Compound  Symmetry  Theory  Conduction-band effective mass along b [m_e]  Electron effective mass at 8° from [101] [m_e]  Electron effective mass at 23° from [10−1] [m_e]
bismuth oxide  No. 6  r²SCAN  0.72  1.1  3.0